Relaxed structures from a DFT study of an adlayer of MeCp on Al-terminated D023-ZrAl3(110)

They can include metastable forms and reference structures, such as a clean host or a free molecule. Learned potentials proposed many of the starting structures, and made any amorphous part.

A slab (Al66C24H28Zr18), relaxed in rev-vdW-DF2 with the first 48 atoms held:
136
Lattice="12.1265 0 0 -0.2084 12.1247 0 0 0 27.5" pbc="T T F"
Al 6.063 0 6
Al 0.993 1.01 6
Al 8.05 2.021 6
Al 2.979 3.031 6
Al 10.036 4.042 6
Al 4.966 5.052 6
Al -0.104 6.062 6
Al 6.952 7.073 6
Al 1.882 8.083 6
Al 8.938 9.094 6
Al 3.869 10.104 6
Al 10.925 11.114 6
Al 3.529 0.505 7.417
Zr 10.662 1.439 7.417
Zr 5.437 2.602 7.417
Al 0.444 3.537 7.417
Al 7.502 4.546 7.417
Zr 2.508 5.481 7.417
Zr 9.41 6.644 7.417
Al 4.416 7.579 7.417
Al 11.474 8.588 7.417
Zr 6.481 9.523 7.417
Zr 1.256 10.685 7.417
Al 8.389 11.62 7.417
Al 6.063 0 8.834
Al 0.993 1.01 8.834
Al 8.05 2.021 8.834
Al 2.979 3.031 8.834
Al 10.036 4.042 8.834
Al 4.966 5.052 8.834
Al -0.104 6.062 8.834
Al 6.952 7.073 8.834
Al 1.882 8.083 8.834
Al 8.938 9.094 8.834
Al 3.869 10.104 8.834
Al 10.925 11.114 8.834
Zr 3.451 0.581 10.25
Al 10.584 1.516 10.25
Al 5.515 2.525 10.25
Zr 0.522 3.46 10.25
Zr 7.423 4.623 10.25
Al 2.43 5.558 10.25
Al 9.488 6.567 10.25
Zr 4.495 7.502 10.25
Zr 11.396 8.665 10.25
Al 6.403 9.599 10.25
Al 1.334 10.608 10.25
Zr 8.467 11.543 10.25
Al 8.047 2.021 11.568
Al 10.033 4.04 11.568
Al 12.02 6.061 11.565
Al 1.894 8.088 11.616
Al 3.867 10.095 11.632
Al 5.856 12.123 11.582
Al 1.001 1.022 11.707
Al 2.974 3.028 11.698
Al 4.973 5.063 11.705
Al 6.939 7.066 11.705
Al 8.945 9.103 11.703
Al 10.92 11.108 11.698
Zr 10.647 1.448 13.028
Zr 5.439 2.595 13.041
Zr 2.5 5.489 13.031
Zr 9.414 6.639 13.029
Zr 6.475 9.527 13.041
Zr 1.258 10.693 13.022
Al 4.465 7.53 13.314
Al 11.406 8.668 13.346
Al 3.438 0.581 13.397
Al 0.535 3.444 13.411
Al 7.4 4.645 13.408
Al 8.487 11.518 13.429
Al 8.046 2.013 14.193
Al 10.036 4.043 14.196
Al 12.016 6.059 14.188
Al 5.856 12.118 14.216
Al 1.847 8.111 14.363
Al 3.841 10.108 14.408
Al 0.95 0.991 14.622
Al 3.016 3.083 14.597
Al 4.933 5.041 14.597
Al 6.966 7.119 14.6
Al 8.921 9.047 14.608
Al 10.959 11.136 14.582
H 2.884 7.078 16.326
C 2.689 8.141 16.471
H 4.8 8.939 16.46
C 3.738 9.156 16.562
C 1.363 1.465 16.722
H 3.623 1.627 16.713
C 2.662 2.136 16.717
C 5.396 5.663 16.733
C 6.435 6.703 16.721
C 9.702 9.284 16.691
H 11.75 10.205 16.72
C 10.675 10.379 16.666
H 0.311 5.644 16.767
H 10.006 8.238 16.779
H 8.584 2.904 16.896
H 1.284 0.411 17.012
H 4.359 5.908 16.968
H 6.203 7.735 16.984
H 7.302 0.522 17.14
C 0.41 2.467 17.127
C 2.44 3.483 17.07
C 6.041 4.453 17.111
C 7.647 6.056 17.1
H 4.614 11.858 17.064
H 11.461 2.314 17.218
H 5.554 3.481 17.212
H 3.213 4.234 17.218
H 8.619 6.541 17.194
C 1.566 8.655 17.173
C 8.499 9.832 17.223
C 10.008 11.525 17.174
H 10.662 0.387 17.288
C 1.05 3.689 17.306
C 7.419 4.687 17.298
H 0.615 8.138 17.296
C 3.226 10.223 17.348
H 7.576 9.28 17.399
C 8.671 11.204 17.475
C 8.451 3.675 17.677
C 0.432 5 17.663
C 1.885 9.929 17.667
H 9.428 4.153 17.834
C 4.016 11.38 17.86
C 7.839 0.029 17.972
H 11.562 4.872 18.11
H 1.225 10.574 18.248
H 3.582 0.015 18.325
H 1.059 5.563 18.372
H 8.29 0.822 18.584
H 8.176 3.152 18.605
H 4.73 11.037 18.627
H 6.882 11.635 18.585

A slab (Al66C30H35Zr18), relaxed in rev-vdW-DF2 with the first 48 atoms held:
149
Lattice="12.1265 0 0 -0.2084 12.1247 0 0 0 27.5" pbc="T T F"
Al 6.063 0 6
Al 0.993 1.01 6
Al 8.05 2.021 6
Al 2.979 3.031 6
Al 10.036 4.042 6
Al 4.966 5.052 6
Al -0.104 6.062 6
Al 6.952 7.073 6
Al 1.882 8.083 6
Al 8.938 9.094 6
Al 3.869 10.104 6
Al 10.925 11.114 6
Al 3.529 0.505 7.417
Zr 10.662 1.439 7.417
Zr 5.437 2.602 7.417
Al 0.444 3.537 7.417
Al 7.502 4.546 7.417
Zr 2.508 5.481 7.417
Zr 9.41 6.644 7.417
Al 4.416 7.579 7.417
Al 11.474 8.588 7.417
Zr 6.481 9.523 7.417
Zr 1.256 10.685 7.417
Al 8.389 11.62 7.417
Al 6.063 0 8.834
Al 0.993 1.01 8.834
Al 8.05 2.021 8.834
Al 2.979 3.031 8.834
Al 10.036 4.042 8.834
Al 4.966 5.052 8.834
Al -0.104 6.062 8.834
Al 6.952 7.073 8.834
Al 1.882 8.083 8.834
Al 8.938 9.094 8.834
Al 3.869 10.104 8.834
Al 10.925 11.114 8.834
Zr 3.451 0.581 10.25
Al 10.584 1.516 10.25
Al 5.515 2.525 10.25
Zr 0.522 3.46 10.25
Zr 7.423 4.623 10.25
Al 2.43 5.558 10.25
Al 9.488 6.567 10.25
Zr 4.495 7.502 10.25
Zr 11.396 8.665 10.25
Al 6.403 9.599 10.25
Al 1.334 10.608 10.25
Zr 8.467 11.543 10.25
Al 6.076 0.009 11.597
Al 8.047 2.024 11.595
Al 10.037 4.047 11.6
Al 12.015 6.046 11.585
Al 1.871 8.084 11.552
Al 3.869 10.116 11.561
Al 1.007 1.019 11.696
Al 2.982 3.018 11.701
Al 4.996 5.042 11.7
Al 6.963 7.04 11.708
Al 8.947 9.084 11.692
Al 10.916 11.09 11.71
Zr 10.662 1.428 13.003
Zr 2.516 5.501 12.995
Zr 6.464 9.52 13
Zr 5.444 2.586 13.128
Zr 9.449 6.647 13.134
Zr 1.266 10.688 13.056
Al 0.482 3.505 13.272
Al 7.465 4.591 13.335
Al 8.434 11.567 13.302
Al 3.422 0.599 13.438
Al 4.52 7.481 13.377
Al 11.396 8.705 13.43
Al 1.926 8.096 14.161
Al 3.864 10.063 14.179
Al 8.144 1.947 14.289
Al 10.059 3.925 14.29
Al 0.033 6.082 14.261
Al 5.817 12 14.295
Al 0.931 1.029 14.572
Al 2.928 3.112 14.562
Al 4.924 5.064 14.571
Al 6.94 7.117 14.571
Al 8.842 9.155 14.557
Al 10.961 11.158 14.637
H 9.661 6.814 15.421
H 5.447 2.529 15.477
C 10.35 6.001 15.784
C 6.166 1.773 15.882
H 8.764 4.566 16.322
C 9.834 4.765 16.343
H 8.264 11.097 16.274
H -0.015 2.517 16.361
H 7.877 3.103 16.44
H 4.719 0.174 16.455
C 5.743 0.546 16.502
C 7.44 2.11 16.465
H 1.999 4.141 16.548
C 11.567 6.286 16.496
H -0.05 7.249 16.467
C 9.097 10.451 16.546
C 0.993 2.168 16.588
C 2.153 3.061 16.611
C 5.787 5.325 16.724
C 6.647 6.507 16.683
H 6.152 4.304 16.839
C 10.46 10.922 16.759
H 7.711 6.443 16.93
H 2.466 7.81 16.902
H 10.636 11.987 16.941
C 5.805 7.613 17.044
C 4.491 5.766 17.078
H 6.109 8.657 17.077
C 9.004 9.152 17.084
H 3.63 5.121 17.231
C 4.498 7.174 17.244
H 8.097 8.562 17.162
H 1.133 10.116 17.152
C 1.309 1.063 17.401
C 7.742 1.126 17.444
C 10.709 4.375 17.402
C 6.71 0.184 17.487
C 3.11 2.442 17.478
C 11.756 5.289 17.5
H 3.549 9.094 17.472
C 11.142 9.874 17.493
H 0.649 0.227 17.604
C 3.316 8.023 17.575
H 4.093 2.843 17.731
C 10.256 8.819 17.665
C 2.614 1.217 17.931
H 10.571 3.503 18.043
C 0.431 9.865 17.967
H 8.637 1.111 18.066
H 5.63 10.444 18.129
H 1.625 5.753 18.191
H 10.484 7.878 18.16
H 3.32 11.42 18.349
H 0.695 8.873 18.359
C 6.384 11.174 18.455
C 0.688 5.315 18.559
H 2.965 7.851 18.606
H 7.341 10.649 18.588
C 3.302 0.253 18.846
H 0.602 10.589 18.781
H 0.906 4.306 18.939
H 4.248 0.67 19.215
H 0.362 5.931 19.415
H 6.071 11.537 19.448
H 2.672 0.016 19.718

A slab (Al66C30H35Zr18), relaxed in rev-vdW-DF2 with the first 48 atoms held:
149
Lattice="12.1265 0 0 -0.2084 12.1247 0 0 0 27.5" pbc="T T F"
Al 6.063 0 6
Al 0.993 1.01 6
Al 8.05 2.021 6
Al 2.979 3.031 6
Al 10.036 4.042 6
Al 4.966 5.052 6
Al -0.104 6.062 6
Al 6.952 7.073 6
Al 1.882 8.083 6
Al 8.938 9.094 6
Al 3.869 10.104 6
Al 10.925 11.114 6
Al 3.529 0.505 7.417
Zr 10.662 1.439 7.417
Zr 5.437 2.602 7.417
Al 0.444 3.537 7.417
Al 7.502 4.546 7.417
Zr 2.508 5.481 7.417
Zr 9.41 6.644 7.417
Al 4.416 7.579 7.417
Al 11.474 8.588 7.417
Zr 6.481 9.523 7.417
Zr 1.256 10.685 7.417
Al 8.389 11.62 7.417
Al 6.063 0 8.834
Al 0.993 1.01 8.834
Al 8.05 2.021 8.834
Al 2.979 3.031 8.834
Al 10.036 4.042 8.834
Al 4.966 5.052 8.834
Al -0.104 6.062 8.834
Al 6.952 7.073 8.834
Al 1.882 8.083 8.834
Al 8.938 9.094 8.834
Al 3.869 10.104 8.834
Al 10.925 11.114 8.834
Zr 3.451 0.581 10.25
Al 10.584 1.516 10.25
Al 5.515 2.525 10.25
Zr 0.522 3.46 10.25
Zr 7.423 4.623 10.25
Al 2.43 5.558 10.25
Al 9.488 6.567 10.25
Zr 4.495 7.502 10.25
Zr 11.396 8.665 10.25
Al 6.403 9.599 10.25
Al 1.334 10.608 10.25
Zr 8.467 11.543 10.25
Al 8.055 2.026 11.574
Al 10.051 4.044 11.553
Al -0.098 6.077 11.604
Al 1.866 8.079 11.591
Al 5.849 12.122 11.552
Al 1.003 1.032 11.713
Al 2.968 3.04 11.698
Al 4.957 5.079 11.711
Al 6.93 7.075 11.697
Al 8.948 9.101 11.703
Al 3.866 10.09 11.653
Al 10.92 11.107 11.694
Zr 5.452 2.597 12.997
Zr 9.39 6.627 13.008
Zr 6.489 9.537 13.023
Zr 1.256 10.69 13.007
Zr 10.651 1.434 13.054
Zr 2.485 5.494 13.145
Al 3.466 0.556 13.295
Al 11.432 8.61 13.29
Al 0.524 3.43 13.423
Al 7.394 4.647 13.393
Al 4.469 7.569 13.359
Al 8.503 11.502 13.484
Al 6.088 0.036 14.198
Al 8.034 2.013 14.202
Al 9.967 4.01 14.163
Al 11.858 6.028 14.292
Al 1.893 8.196 14.28
Al 3.85 10.229 14.47
Al 0.963 0.966 14.627
Al 3.08 2.98 14.564
Al 4.993 5.007 14.583
Al 6.954 7.129 14.596
Al 8.932 9.022 14.602
Al 10.99 11.09 14.58
H 2.442 5.444 15.387
C 1.691 6.209 15.752
H 3.622 0.837 16.195
H 0.094 4.754 16.311
C 0.435 5.79 16.357
H 3.113 7.797 16.44
H 4.593 9.145 16.419
C 2.841 1.533 16.491
C 2.104 7.39 16.467
H 11.95 9.705 16.504
H 6.371 11.08 16.539
C 9.783 9.123 16.645
C 10.917 10.041 16.591
C 4.283 10.192 16.567
C 1.458 1.183 16.747
C 5.283 5.524 16.699
H 9.937 8.045 16.68
C 6.112 6.73 16.758
H 9.478 4.271 16.9
H 5.72 7.738 16.888
C 5.358 11.12 16.942
H 1.206 0.14 16.959
C 3.043 2.85 16.956
H 4.009 3.334 17.042
H 4.223 5.566 16.974
H 5.904 3.382 17.087
C 6.161 4.441 17.056
C 7.417 6.328 17.11
H 10.862 2.242 17.183
C 10.481 11.257 17.171
H 11.294 0.022 17.3
C 7.451 4.917 17.263
H 8.254 7.003 17.276
C 8.721 9.828 17.294
H 8.005 0.704 17.394
C 0.144 6.676 17.439
C 0.873 2.302 17.46
H 8.398 3.009 17.526
C 1.145 7.642 17.486
H 7.731 9.422 17.51
H 2.251 9.962 17.534
C 3.216 10.461 17.521
C 1.834 3.296 17.567
C 8.64 4.079 17.593
C 9.131 11.139 17.572
C 11.607 2.399 17.983
H 1.693 4.266 18.04
H 10.224 6.228 17.956
C 4.913 11.906 17.985
C 8.523 0.113 18.173
H 1.2 8.433 18.231
H 11.428 3.387 18.428
C 11.167 6.523 18.434
C 3.585 11.493 18.358
H 5.667 0.599 18.457
H 9.012 4.277 18.612
H 9.155 0.808 18.744
H 11.411 1.646 18.765
H 7.545 11.838 18.845
H 10.997 7.456 18.99
H 11.408 5.735 19.169
H 2.801 1.054 19.281
H 1.793 11.611 19.549
C 2.772 12.105 19.455
H 3.288 12.017 20.425

A slab (Al66C30H35Zr18), relaxed in rev-vdW-DF2 with the first 48 atoms held:
149
Lattice="12.1265 0 0 -0.2084 12.1247 0 0 0 27.5" pbc="T T F"
Al 6.063 0 6
Al 0.993 1.01 6
Al 8.05 2.021 6
Al 2.979 3.031 6
Al 10.036 4.042 6
Al 4.966 5.052 6
Al -0.104 6.062 6
Al 6.952 7.073 6
Al 1.882 8.083 6
Al 8.938 9.094 6
Al 3.869 10.104 6
Al 10.925 11.114 6
Al 3.529 0.505 7.417
Zr 10.662 1.439 7.417
Zr 5.437 2.602 7.417
Al 0.444 3.537 7.417
Al 7.502 4.546 7.417
Zr 2.508 5.481 7.417
Zr 9.41 6.644 7.417
Al 4.416 7.579 7.417
Al 11.474 8.588 7.417
Zr 6.481 9.523 7.417
Zr 1.256 10.685 7.417
Al 8.389 11.62 7.417
Al 6.063 0 8.834
Al 0.993 1.01 8.834
Al 8.05 2.021 8.834
Al 2.979 3.031 8.834
Al 10.036 4.042 8.834
Al 4.966 5.052 8.834
Al -0.104 6.062 8.834
Al 6.952 7.073 8.834
Al 1.882 8.083 8.834
Al 8.938 9.094 8.834
Al 3.869 10.104 8.834
Al 10.925 11.114 8.834
Zr 3.451 0.581 10.25
Al 10.584 1.516 10.25
Al 5.515 2.525 10.25
Zr 0.522 3.46 10.25
Zr 7.423 4.623 10.25
Al 2.43 5.558 10.25
Al 9.488 6.567 10.25
Zr 4.495 7.502 10.25
Zr 11.396 8.665 10.25
Al 6.403 9.599 10.25
Al 1.334 10.608 10.25
Zr 8.467 11.543 10.25
Al 5.849 12.123 11.549
Al 8.055 2.027 11.574
Al 10.053 4.043 11.558
Al -0.096 6.076 11.601
Al 1.865 8.078 11.591
Al 1.004 1.033 11.713
Al 2.969 3.042 11.702
Al 4.962 5.08 11.722
Al 6.931 7.078 11.69
Al 8.951 9.104 11.698
Al 3.866 10.088 11.657
Al 10.923 11.108 11.694
Zr 5.452 2.594 13.005
Zr 9.389 6.629 12.997
Zr 6.494 9.541 13.019
Zr 1.26 10.69 13.009
Zr 10.651 1.437 13.052
Zr 2.495 5.497 13.158
Al 3.464 0.557 13.315
Al 11.437 8.612 13.278
Al 0.517 3.442 13.405
Al 7.394 4.646 13.379
Al 4.484 7.561 13.379
Al 8.51 11.504 13.484
Al 6.096 0.026 14.186
Al 8.04 2.009 14.201
Al 9.954 4.014 14.175
Al 11.846 6.032 14.277
Al 1.9 8.188 14.277
Al 3.858 10.222 14.475
Al 0.951 0.978 14.625
Al 3.071 2.982 14.572
Al 5.019 4.981 14.63
Al 6.969 7.135 14.574
Al 8.944 9.029 14.585
Al 10.998 11.09 14.581
H 2.454 5.465 15.398
C 1.69 6.226 15.746
H 0.092 4.753 16.247
H 3.607 0.981 16.318
C 0.416 5.794 16.309
H 4.518 9.095 16.433
C 2.787 1.659 16.547
C 2.083 7.381 16.508
H 3.082 7.812 16.497
H -0.12 9.72 16.487
H 5.786 2.447 16.569
H 10.028 8.03 16.608
C 9.849 9.105 16.611
C 10.969 10.042 16.582
C 4.232 10.152 16.564
H 6.344 10.976 16.626
C 1.4 1.252 16.733
C 6.17 6.715 16.716
C 5.444 5.436 16.752
H 5.694 7.688 16.827
H 1.196 0.199 16.954
H 10.747 2.193 17.021
C 7.521 6.441 17.012
C 5.324 11.028 17.008
C 2.912 2.97 17.05
H 3.84 3.519 17.141
C 6.42 4.438 17.147
H 4.408 5.431 17.11
H 8.306 7.182 17.118
C 7.667 5.052 17.222
C 10.521 11.228 17.211
C 8.782 9.772 17.291
C 0.739 2.343 17.426
C 6.204 2.993 17.434
H 8.602 4.526 17.42
C 0.101 6.645 17.412
H 2.148 9.982 17.438
H 11.119 12.118 17.37
H 8.044 0.626 17.457
C 1.102 7.608 17.511
H 7.797 9.352 17.497
C 3.131 10.445 17.479
C 1.664 3.362 17.601
C 9.176 11.078 17.612
H 7.16 2.52 17.695
C 11.436 2.419 17.856
H 10.214 6.022 17.869
H 1.469 4.32 18.08
C 4.868 11.801 18.053
C 8.54 0.017 18.233
H 11.2 3.425 18.233
H 5.514 2.844 18.281
H 1.145 8.383 18.274
C 11.099 6.437 18.37
C 3.505 11.439 18.355
H 5.638 0.445 18.581
H 11.212 1.707 18.668
H 9.143 0.7 18.849
H 10.81 7.373 18.87
H 7.545 11.708 18.864
H 11.385 5.718 19.159
H 2.733 1.018 19.259
C 2.673 12.063 19.431
H 1.679 11.594 19.491
H 3.156 11.957 20.416

A slab (Al66C30H35Zr18), relaxed in rev-vdW-DF2 with the first 48 atoms held:
149
Lattice="12.1265 0 0 -0.2084 12.1247 0 0 0 27.5" pbc="T T F"
Al 6.063 0 6
Al 0.993 1.01 6
Al 8.05 2.021 6
Al 2.979 3.031 6
Al 10.036 4.042 6
Al 4.966 5.052 6
Al -0.104 6.062 6
Al 6.952 7.073 6
Al 1.882 8.083 6
Al 8.938 9.094 6
Al 3.869 10.104 6
Al 10.925 11.114 6
Al 3.529 0.505 7.417
Zr 10.662 1.439 7.417
Zr 5.437 2.602 7.417
Al 0.444 3.537 7.417
Al 7.502 4.546 7.417
Zr 2.508 5.481 7.417
Zr 9.41 6.644 7.417
Al 4.416 7.579 7.417
Al 11.474 8.588 7.417
Zr 6.481 9.523 7.417
Zr 1.256 10.685 7.417
Al 8.389 11.62 7.417
Al 6.063 0 8.834
Al 0.993 1.01 8.834
Al 8.05 2.021 8.834
Al 2.979 3.031 8.834
Al 10.036 4.042 8.834
Al 4.966 5.052 8.834
Al -0.104 6.062 8.834
Al 6.952 7.073 8.834
Al 1.882 8.083 8.834
Al 8.938 9.094 8.834
Al 3.869 10.104 8.834
Al 10.925 11.114 8.834
Zr 3.451 0.581 10.25
Al 10.584 1.516 10.25
Al 5.515 2.525 10.25
Zr 0.522 3.46 10.25
Zr 7.423 4.623 10.25
Al 2.43 5.558 10.25
Al 9.488 6.567 10.25
Zr 4.495 7.502 10.25
Zr 11.396 8.665 10.25
Al 6.403 9.599 10.25
Al 1.334 10.608 10.25
Zr 8.467 11.543 10.25
Al 10.024 4.037 11.539
Al 6.078 0.006 11.611
Al 8.04 2.009 11.592
Al 1.886 8.085 11.562
Al 3.873 10.115 11.563
Al 1.013 1.017 11.706
Al 2.986 3.018 11.71
Al 4.981 5.041 11.703
Al -0.105 6.065 11.655
Al 6.948 7.054 11.692
Al 8.946 9.101 11.702
Al 10.915 11.096 11.706
Zr 10.666 1.441 13.002
Zr 2.506 5.495 13
Zr 9.407 6.636 13.012
Zr 6.469 9.508 13.013
Zr 5.45 2.588 13.137
Zr 1.256 10.676 13.062
Al 0.508 3.494 13.303
Al 7.438 4.619 13.339
Al 8.438 11.556 13.326
Al 4.517 7.48 13.397
Al 11.392 8.639 13.422
Al 3.422 0.599 13.477
Al 10.08 4.037 14.164
Al 1.89 8.063 14.185
Al 3.852 10.056 14.178
Al 8.17 2.034 14.269
Al 5.846 11.98 14.316
Al -0.063 6.034 14.478
Al 0.928 0.995 14.613
Al 2.924 3.135 14.602
Al 4.918 5.08 14.594
Al 6.989 7.088 14.59
Al 8.916 9.035 14.583
Al 10.928 11.146 14.597
H 5.502 2.594 15.443
C 6.284 1.889 15.832
H 0.323 3.315 16.22
H 4.923 0.229 16.442
C 5.947 0.611 16.428
H 7.903 3.336 16.398
H 9.495 5.297 16.446
H 11.304 7.242 16.376
C 7.503 2.324 16.459
C 1.143 2.666 16.517
C 11.573 6.186 16.547
H 7.973 10.167 16.474
H 9.751 12.035 16.545
C 9.027 9.917 16.619
C 5.452 5.326 16.717
C 6.643 6.176 16.739
C 10.041 10.985 16.658
C 2.49 3.078 16.771
H 7.661 5.802 16.83
C 1.027 1.303 16.894
H 2.745 4.124 16.925
C 10.48 5.275 16.91
H 4.162 9.506 16.9
H 0.067 0.805 17.023
H 5.508 4.267 16.986
C 4.363 6.183 17.094
C 6.221 7.481 17.08
H 3.32 5.886 17.17
H 6.872 8.343 17.21
C 4.815 7.487 17.272
H 2.203 10.877 17.271
C 6.921 0.322 17.434
C 7.87 1.346 17.424
C 3.147 1.972 17.416
C 2.282 0.891 17.479
C 0.487 5.905 17.523
C 9.483 8.899 17.505
H 1.425 6.455 17.594
H 2.906 8.441 17.563
C 3.979 8.677 17.607
C 11.042 10.543 17.563
H 8.983 7.951 17.703
H 4.172 1.983 17.782
H -0.183 11.087 17.83
C 10.888 4.488 17.967
H 6.232 10.409 17.965
C 2.382 11.662 18.027
H 8.74 1.408 18.078
C 10.715 9.272 18.067
H 3.431 11.597 18.349
H 10.312 3.685 18.432
C 0.09 4.884 18.363
C 6.633 11.326 18.42
H 4.199 9.062 18.617
H 0.442 8.495 18.866
H 7.615 11.095 18.856
H 1.757 11.419 18.903
C 11.493 8.516 19.098
H 11.152 7.477 19.183
H 5.954 11.592 19.249
H 1.077 3.208 19.308
C 0.873 4.278 19.484
H 1.842 4.783 19.614
H 11.383 8.994 20.086
H 0.325 4.349 20.438

A slab (Al66C36H42Zr18), relaxed in rev-vdW-DF2 with the first 48 atoms held:
162
Lattice="12.1265 0 0 -0.2084 12.1247 0 0 0 27.5" pbc="T T F"
Al 6.063 0 6
Al 0.993 1.01 6
Al 8.05 2.021 6
Al 2.979 3.031 6
Al 10.036 4.042 6
Al 4.966 5.052 6
Al -0.104 6.062 6
Al 6.952 7.073 6
Al 1.882 8.083 6
Al 8.938 9.094 6
Al 3.869 10.104 6
Al 10.925 11.114 6
Al 3.529 0.505 7.417
Zr 10.662 1.439 7.417
Zr 5.437 2.602 7.417
Al 0.444 3.537 7.417
Al 7.502 4.546 7.417
Zr 2.508 5.481 7.417
Zr 9.41 6.644 7.417
Al 4.416 7.579 7.417
Al 11.474 8.588 7.417
Zr 6.481 9.523 7.417
Zr 1.256 10.685 7.417
Al 8.389 11.62 7.417
Al 6.063 0 8.834
Al 0.993 1.01 8.834
Al 8.05 2.021 8.834
Al 2.979 3.031 8.834
Al 10.036 4.042 8.834
Al 4.966 5.052 8.834
Al -0.104 6.062 8.834
Al 6.952 7.073 8.834
Al 1.882 8.083 8.834
Al 8.938 9.094 8.834
Al 3.869 10.104 8.834
Al 10.925 11.114 8.834
Zr 3.451 0.581 10.25
Al 10.584 1.516 10.25
Al 5.515 2.525 10.25
Zr 0.522 3.46 10.25
Zr 7.423 4.623 10.25
Al 2.43 5.558 10.25
Al 9.488 6.567 10.25
Zr 4.495 7.502 10.25
Zr 11.396 8.665 10.25
Al 6.403 9.599 10.25
Al 1.334 10.608 10.25
Zr 8.467 11.543 10.25
Al 6.066 0.001 11.614
Al 8.052 2.014 11.574
Al 10.035 4.04 11.623
Al -0.102 6.063 11.569
Al 1.888 8.085 11.612
Al 3.87 10.101 11.577
Al 1.017 1.01 11.698
Al 2.984 3.013 11.693
Al 4.988 5.052 11.696
Al 6.954 7.056 11.692
Al 8.959 9.097 11.695
Al 10.931 11.099 11.691
Zr 10.666 1.435 12.998
Zr 2.508 5.473 12.997
Zr 9.423 6.645 13.045
Zr 6.484 9.515 12.999
Zr 5.456 2.601 13.072
Zr 1.273 10.68 13.081
Al 0.486 3.48 13.316
Al 4.462 7.518 13.316
Al 8.432 11.562 13.314
Al 3.476 0.571 13.387
Al 7.458 4.613 13.395
Al 11.413 8.654 13.387
Al 8.118 1.973 14.262
Al -0.066 6.011 14.257
Al 1.872 7.954 14.328
Al 3.932 10.043 14.268
Al 5.854 12.007 14.332
Al 10.048 3.94 14.373
Al 2.977 3.103 14.538
Al 6.965 7.134 14.541
Al 10.915 11.184 14.536
Al 0.972 1.018 14.563
Al 4.947 5.059 14.56
Al 8.922 9.089 14.569
H 1.502 10.762 15.638
H 5.757 2.724 15.665
H 9.798 6.759 15.779
C 2.118 9.94 16.04
C 6.347 1.886 16.067
C 10.366 5.924 16.204
H 1.388 3.851 16.264
H 5.425 7.903 16.279
H 9.367 11.94 16.265
H 4.698 0.489 16.374
C 5.786 0.584 16.369
H 8.721 4.511 16.432
C 9.812 4.6 16.427
H 0.509 8.496 16.371
C 1.592 8.638 16.381
C 1.92 2.95 16.57
H 4.144 5.691 16.643
C 5.931 6.986 16.582
C 9.89 11.033 16.571
H 0.17 1.608 16.662
C 1.265 1.642 16.659
C 5.239 5.696 16.652
H 8.117 9.714 16.667
C 9.212 9.737 16.673
C 3.364 10.088 16.695
C 7.577 1.995 16.75
H 8.173 2.895 16.828
H 3.925 11.01 16.765
C 11.567 6.019 16.922
H 0.042 6.91 17.025
H 10.327 1.831 17.297
C 2.506 8.05 17.331
H 6.132 9.962 17.286
C 6.463 12.087 17.326
C 3.024 2.926 17.442
C 10.68 3.955 17.391
H 2.186 5.916 17.372
C 10.993 10.998 17.445
C 7.752 0.812 17.522
C 7.023 6.925 17.468
C 3.572 8.925 17.489
C 2.027 0.894 17.616
H 3.698 3.759 17.623
C 5.971 4.919 17.61
C 9.961 8.986 17.637
H 11.686 11.819 17.617
C 11.742 4.809 17.65
H 7.722 7.736 17.66
H 5.743 3.898 17.914
H 1.617 11.996 17.935
C 10.479 2.63 18.042
H 9.745 7.971 17.966
C 6.267 10.781 18.013
C 3.092 1.664 18.086
C 7.052 5.655 18.099
C 2.36 6.758 18.062
H 4.421 8.74 18.143
C 11.041 9.743 18.099
H 8.588 0.596 18.183
H 0.444 4.58 18.318
H 5.365 10.789 18.646
H 11.345 2.365 18.666
H 9.586 2.629 18.687
H 3.263 6.544 18.652
H 7.129 10.54 18.652
H 5.116 1.427 18.832
H 1.502 6.776 18.754
H 0.935 9.501 18.847
H 9.059 5.404 18.883
C 4.072 1.286 19.153
C 8.01 5.236 19.17
C -0.109 9.358 19.166
H 7.89 4.17 19.413
H 3.947 0.236 19.452
H 11.892 8.305 19.46
H 3.923 1.906 20.052
H 7.829 5.807 20.096
H 11.867 9.973 20.069
